hcp Hf (P63/mmc) (at 6 GPa) was studied in WC, where its N(E) within ~0.2 eV of E_F equals 0.782 states/eV per atom and its avg. Fermi velocity v_F equals 3.481 10⁵ m/s.